With r²SCAN+rVV10, we obtain for Eu₃GaP₃ (space group Cmce, No. 64) a mean interband ε2 from 800 to 2500 nm of 9.7.

With DFT-r2SCAN, we obtain for CaIrGaAl (space group C2/m, No. 12) a plasma frequency of 4.54 eV, a rms Fermi velocity of 5.78 ×10⁵ m/s, a resistivity times mean free path of 14.7 ×10⁻¹⁶ Ω m², a lowest plasma frequency of 2.43 eV, a highest plasma frequency of 5.40 eV and a resistivity times mean free path along best axis of 10.6 ×10⁻¹⁶ Ω m².

With DFT-r2SCAN, we obtain for Sc2Zn2Ga3 (space group Cmcm) a permittivity at 633 nm (ε1) of 3.1 and a permittivity at 633 nm (ε2) of 27.

With DFT-r2SCAN, we obtain for In2Zr3OF12 (space group R-3m) an electron mass (in the ab plane) of 22 m_e.